With rev-vdW-DF2//r2SCAN+rVV10, we obtain for Mo(CO)6 adsorbed on a full inhibitor layer of thiophene (bound by thiophene → C4H3S* + ½ H2; 3.9 per nm²) on clean (100)-oriented TiN surface (supercell area of 1.78 nm²) (remark: not checked against measurements; its electronic state is in doubt) an energy change on adsorption of the intact molecule (negative if bound) of -0.38 eV.
With transition-state theory on ωB97M-V//r2SCAN+rVV10, we obtain for the reaction MoH2(C5H5)* + H2 → MoH3* + CpH on amorphous Si3N4 with 4.3 NH2 and 4.3 NH per nm², carrying the product of N-H* + MoCp2H2 → N-MoH2(C5H5)* + CpH (lateral cell area 1.16 nm², under 10 Pa of gas) (remark: not checked against measurements; a lower path may exist; includes a rearrangement of the surface; its edge-sharing tetrahedra may be unusually reactive; one patch of a glass that a learned potential made; the product can fall back, so it assumes a further step that takes 1 s; the slab has a lower form; with estimated vibrations) a log10 of the net turnover frequency in s⁻¹ at 150 °C, neglecting competing reactions of -20.5, a log10 of the net turnover frequency in s⁻¹ at 250 °C, neglecting competing reactions of -18.6, a log10 of the net turnover frequency in s⁻¹ at 350 °C, neglecting competing reactions of -14.9 and a log10 of the net turnover frequency in s⁻¹ at 450 °C, neglecting competing reactions of -12.0.
With rev-vdW-DF2//r2SCAN+rVV10, we obtain for the reaction Cl* + Hf(MeCp)2Me(OMe) → Me* + Hf(MeCp)2Cl(OMe) (Hf(MeCp)2Me(OMe) = methoxo(methyl)bis(methylcyclopentadienyl)hafnium) on Si(100)-(2×1), with one Cl on each dimer atom (1.18 nm² cell) (remark: r2SCAN+rVV10 missed its lab check on barriers; a lower path may exist; the saddle covers only part of the step) an activation barrier from the adsorbed state of 0.63 eV and a ΔE‡ relative to the separated reactants of 0.07 eV.
With transition-state theory on r2SCAN+rVV10, we obtain for the reaction [C5H14NSi]* + HfCp2Me2 → Me* + [C5H14NSi]Hf(C5H5)2Me* (HfCp2Me2 = bis(cyclopentadienyl)dimethylhafnium) at a full inhibitor layer of (dimethylamino)trimethylsilane (bound by SiMe3(NMe2) → SiC5H14N* + ½ H2; 1.9 per nm²) on bare ruthenium(0001) (lateral cell area 1.57 nm², under 10 Pa of gas) (remark: not checked against measurements; from a constrained structure, not a true saddle; the product can fall back, so it assumes a further step that takes 1 s; with estimated vibrations) a log10 of the net turnover frequency in s⁻¹ at 150 °C, neglecting competing reactions of -14.8, a log10 of the net turnover frequency in s⁻¹ at 250 °C, neglecting competing reactions of -14.7 and a log10 of the net turnover frequency in s⁻¹ at 350 °C, neglecting competing reactions of -14.7.
Calculations on the reaction [C4H9S]* + SiH2I2 → I* + [C4H9S]SiH2I* at a full inhibitor layer of butanethiol (bound by BuSH → C4H9S* + ½ H2; 6.1 per nm²), less one molecule per cell, on bare tungsten(110) (supercell area of 1.48 nm²) with rev-vdW-DF2//r2SCAN+rVV10 (remark: not checked against measurements; a product has no bond to the surface, and might desorb; other bonds change too; the reference layer relaxed to a lower form) yield a ΔE_rxn (separated reactants → adsorbed products) of -2.50 eV and an energy of the separated products relative to the separated reactants of 0.55 eV.
With r2SCAN+rVV10, we obtain for the reaction O-H* + RuCpEt(CO)2 → O-RuEt(CO)2* + CpH (RuCpEt(CO)2 = dicarbonyl(cyclopentadienyl)(ethyl)ruthenium) at a full inhibitor layer of acetic acid (bound by AcOH + OH* → C2H3O2* + H2O; 3.4 per nm²), less one molecule per cell, on amorphous SiO2 surface with an OH density of 4.1 nm⁻² (supercell area of 1.45 nm²) (remark: not checked against measurements; one patch of a glass that a learned potential made; the slab has a lower form) a ΔE‡ relative to the separated reactants of 0.79 eV, an activation barrier from the adsorbed state of 1.54 eV, a TS energy on the inhibited surface relative to that on the uninhibited surface, each at its best site of 0.30 eV, a ΔE_rxn (separated reactants → adsorbed products) of 0.18 eV and an energy of the separated products relative to the separated reactants of 1.06 eV.
With transition-state theory on rev-vdW-DF2//r2SCAN+rVV10, we obtain for the reaction C5H7O2* + H2O → Hacac + OH* at a full inhibitor layer of acetylacetone (enol) (bound by Hacac + OH* → C5H7O2* + H2O; 3.6 per nm²) on amorphous Al2O3 surface with an OH density of 7.2 nm⁻² (lateral cell area 1.11 nm², under 10 Pa of gas) (remark: r2SCAN+rVV10 missed its lab check on layers' densities and losses; one patch of a glass that a learned potential made; the loss may only thin the layer; the slab has a lower form; the top comes before the co-reactant splits) a log10 of the net turnover frequency in s⁻¹ at 150 °C, neglecting competing reactions of -5.5, a log10 of the net turnover frequency in s⁻¹ at 250 °C, neglecting competing reactions of -4.1, a log10 of the net turnover frequency in s⁻¹ at 350 °C, neglecting competing reactions of -3.2 and a log10 of the net turnover frequency in s⁻¹ at 450 °C, neglecting competing reactions of -2.5.
With r2SCAN+rVV10, we obtain for (1-ethyl-1,4-cyclohexadiene)(ethylbenzene)ruthenium adsorbed on a full inhibitor layer of aniline (bound by aniline → C6H6N* + ½ H2; 5.4 per nm²), less one molecule per cell, on bare copper(111) (supercell area of 1.48 nm²) (remark: not checked against measurements) an energy change on adsorption of the intact molecule (negative if bound) of -0.71 eV.